We ran PBEsol+D3(BJ) on GaInP<sub>2</sub> in P3m1 and found that its volume is 22.3 Å³/atom. When Ta<sub>3</sub>HfC<sub>4</sub> in P4/mmm (cell parameters taken from Ta<sub>3</sub>TiC<sub>4</sub>) is calculated with LDA+SOC, the density of states within about 0.2 eV of the Fermi level is 0.302 states/eV per atom. We ran PW91 on ScGaAlN<sub>3</sub> in P3m1 (cell parameters taken from ScInAlN<sub>3</sub>) and found that its hole mass (harmonic mean over directions) is 0.667 m_e. When TiSiC<sub>2</sub> in R3m is calculated with rev-vdW-DF2, the hole mass (harmonic mean over directions) is 1.410 m_e.